Simulation summary

With harmonic transition-state theory on rev-vdW-DF2, we obtain for the conversion of surface-bound Al(CH<sub>3</sub>)<sub>2</sub> and RhCl(CO)<sub>2</sub> into surface-bound Al(CH<sub>3</sub>)<sub>2</sub>Cl and Rh(CO)<sub>2</sub> on Rh(211) (remark: this method missed its lab check on barriers; further bonds break past the saddle) a log10 of the forward rate constant in s⁻¹ at 200 °C, per site at unit coverages of 9.9, a log10 of the forward rate constant in s⁻¹ at 300 °C, per site at unit coverages of 10.3, a log10 of the forward rate constant in s⁻¹ at 400 °C, per site at unit coverages of 10.6 and a log10 of the reverse rate coefficient in s⁻¹ per surface site at 300 °C, for unit coverages of the reacting species of 10.0. Calculations on the surface reaction CH<sub>3</sub>CH<sub>2</sub>C_ads → CH<sub>3</sub>CHC_ads + H_ads on single-crystal Ir(100) with harmonic transition-state theory on RPBE//rev-vdW-DF2 yield a log10 k<sub>fwd</sub> (s⁻¹) at 200 °C of 5.5, a log10 k<sub>fwd</sub> (s⁻¹) at 300 °C of 6.8, a log10 k<sub>fwd</sub> (s⁻¹) at 400 °C of 7.7 and a log10 of the reverse rate coefficient in s⁻¹ per surface site at 300 °C, for unit coverages of the reacting species of 7.0. With harmonic transition-state theory on rev-vdW-DF2, we obtain for the reaction Ru(dmpd)2* + O* → Ru(CH3C(CH2)CC(CH2)CH3)(dmpd)* + OH* on Ru(10-11) (dmpd: 2,4-dimethylpentadienyl) (remark: this method missed its lab check on barriers) a log10 of the forward rate constant in s⁻¹ at 200 °C, per site at unit coverages of 5.0, a log10 of the forward rate constant in s⁻¹ at 300 °C, per site at unit coverages of 6.5 and a log10 of the forward rate constant in s⁻¹ at 400 °C, per site at unit coverages of 7.5. Calculations on the reaction MoOF4* → MoOF3* + F* on Mo(110) precovered with 14.3 Zn per nm² (1.12 nm² cell) with harmonic transition-state theory on RPBE//rev-vdW-DF2 (remark: DFT didn't follow the whole path; may be too fast, as any rise to the separated fragments isn't counted) yield a log10 k<sub>fwd</sub> (s⁻¹) at 200 °C of 6.3, a log10 k<sub>fwd</sub> (s⁻¹) at 300 °C of 7.4, a log10 k<sub>fwd</sub> (s⁻¹) at 400 °C of 8.2 and a log10 γ at 300 °C, γ = reaction probability per gas-surface collision of -6.4.